First-principles data

Hf4Ti2PdSb in #6 by WC (remark: doubtful: it includes the strain energy of another functional's geometry) → ΔE_mix vs. Pm-3 Ti6PdSb and Pm-3 Hf6PdSb 18.03 meV per atom